lead metaantimonate in P-31m was studied in GGA-PBEsol, where its average electron effective mass equals 0.40 m₀.
Within GLLB-SC, lithium hydride in Fm-3m is found to have an average electron effective mass of 0.38 m₀.
Within WC, 3R-copper aluminum oxide is found to have an average electron effective mass of 0.65 m₀.
rhombohedral sodium azide (+2% uniaxial strain along [0001]) was studied in GGA-PBEsol, where its average electron effective mass equals 1.48 m₀.
Within RPBE, B2AsSb in R3m is found to have an average electron effective mass of 0.31 m₀.
Within GGA-PBE, GeSiC2 in R3m (+0.8% biaxial strain in the (0001) plane) is found to have an average electron effective mass of 0.31 m₀.
GaB2N2P in P3m1 was studied in GGA-PBE, where its average electron effective mass equals 0.42 m₀.
Within RPBE, zinc-blende InP in F-43m (-0.75% biaxial strain in the (001) plane) is found to have an average electron effective mass of 0.04 m₀. Experimentally, unstrained InP (zincblende, F-43m) has an electron mass of 0.077 m_e (300 K).
magnesium germanium nitride in R-3m was studied in GLLB-SC, where its average electron effective mass equals 0.46 m₀.
Within TASK, lithium arsenide in P63/mmc (on the lattice of Li3P) is found to have an average electron effective mass of 0.29 m₀.
Within GGA-PBEsol, hexagonal Li3P in P63/mmc is found to have an average electron effective mass of 0.29 m₀.
SnHfO4 in Cmmm was studied in GGA-PBEsol, where its average electron effective mass equals 0.33 m₀.
Within mBJ, Mg3S2Se in I-4m2 is found to have an average electron effective mass of 0.32 m₀.
NaNCO in R3m (-0.75% biaxial strain in the (0001) plane) was studied in GGA-PBEsol, where its average electron effective mass equals 0.64 m₀.
half-Heusler titanium nickel tin (at 7.5 GPa) was studied in WC, where its average electron effective mass equals 0.73 m₀. In experiments on TiNiSn (half-Heusler, F-43m), the electron mass is 1.9 m_e (polycrystal, 1.3e+19 carriers per cm³, 298 K, density-of-states, derived from Seebeck coefficient and carrier density, minor Ti6Sn5 and Sn phases, Seebeck and Hall).
Within GLLB-SC, KNa2CuO2 in I4mm is found to have an average electron effective mass of 0.81 m₀.
Within GGA-PBEsol, lithium iodide in Fm-3m (+1.5% biaxial strain in the (001) plane, other dimensions held) is found to have an average electron effective mass of 0.28 m₀.
Within TPSS, magnesite (MgCO3) in R-3c (+1% biaxial strain in the (0001) plane, other dimensions held) is found to have an average electron effective mass of 1.17 m₀.
Within WC, cubic diamond (carbon) (-0.8% biaxial strain in the (001) plane) is found to have an average electron effective mass of 0.39 m₀. Experimentally, unstrained C (diamond, Fd-3m) has an electron mass of 0.386 m_e (single crystal, conductivity, time-resolved cyclotron resonance).
β-HGaO2 was studied in GGA-PBEsol, where its average electron effective mass equals 0.29 m₀.
Within LDA, half-Heusler ZrCoSb in F-43m (on the lattice of ZrCoBi) is found to have an average electron effective mass of 1.73 m₀.
NaCl-type strontium oxide (+0.75% biaxial strain in the (001) plane) was studied in LDA (remark: doubtful), where its average electron effective mass equals 0.49 m₀. As measured, unstrained SrO (Fm-3m) has an electron mass of 0.77 m_e (polaron, Hall mobility).
Within WC, Ruddlesden-Popper barium orthostannate (at 4.5 GPa) is found to have an average electron effective mass of 0.39 m₀.
TiNiGe half-Heusler was studied in GGA-PBEsol, where its average electron effective mass equals 0.88 m₀.
lithium zinc phosphide in F-43m (at 12 GPa) was studied in r²SCAN, where its average electron effective mass equals 0.31 m₀.
normal spinel magnesium aluminate (-1.5% biaxial strain in the (001) plane) was studied in LDA, where its average electron effective mass equals 0.38 m₀.
Within rSCAN, B2PSb in P-4m2 (at 2 GPa) is found to have an average electron effective mass of 0.31 m₀.
Within PW91, MgZn2Se3 in I-4m2 is found to have an average electron effective mass of 0.13 m₀.
ZrSiC2 in R3m was studied in LDA, where its average electron effective mass equals 0.50 m₀.
Within mBJ, GaBP2 in P-4m2 is found to have an average electron effective mass of 0.28 m₀.
KLi3I4 in Pm-3m was studied in rSCAN, where its average electron effective mass equals 0.32 m₀.
K2PdC2 in P-3m1 (+0.5% uniaxial strain along [0001]) was studied in GGA-PBEsol, where its average electron effective mass equals 0.37 m₀.